With an optimally tuned hybrid with spin-orbit coupling, we obtain for InGeSe$_{3}$ (P$\bar{3}$1m, #162) a calculated band gap of 1.6 eV. Calculations on TlPb$_{2}$BiTe$_{4}$ (P4/mmm, #123) with r²SCAN+rVV10 yield a V/N of 34 Å^3/atom. With DFT-r2SCAN, we obtain for Mg$_{5}$Ag$_{4}$Ga$_{2}$ (401) (Pbam, #55) a specific surface energy of 0.8 J m⁻². With r²SCAN+U, we obtain for NiHfO$_{3}$ (01$\bar{1}$5) (R$\bar{3}$, #148) a specific surface energy of 1.3 J m⁻². With DFT-r2SCAN, we obtain for δ-NiIn (221) (Pm$\bar{3}$m, #221) (no spin) a work function of 4.5 eV. Calculations on La2MgAl2O7 (P-421m) with DFT-r2SCAN yield a V/N of 14 Å^3/atom. Calculations on NaLiAl2Te4 (I-42m) with r²SCAN+rVV10 yield a magnetic moment per atom of 0.0 μ_B/atom. Calculations on Ba3Y4O9 (R3) with DFT-r2SCAN yield a V/N of 17 Å^3/atom. With DFT-r2SCAN, we obtain for SrWN$_{2}$ (11$\bar{2}$3) (P6$_{3}$/mmc, #194) a specific surface energy of 1.1 J m⁻². Calculations on the (210) surface of Sc2InGe2 (P4/mbm) with DFT-r2SCAN yield a work function of 4.1 eV. Calculations on the (12-30) surface of Zn13VO14 (P3) with DFT-r2SCAN (remark: on the Zn6VO7 side of (12−30), N next to V, H to Zn) yield a dissociation barrier of adsorbed NH$_{3}$ (r2SCAN) of 1.11 eV, a r2SCAN transition-state energy for NH$_{3}$ dissociation of -0.25 eV and a DFT-r2SCAN energy of side-by-side NH$_{3}$ dissociation products of -1.37 eV. Calculations on Ni$_{4}$Pd$_{2}$In$_{2}$N (I4/mmm, #139) with DFT-r2SCAN yield a V/N of 13 Å^3/atom.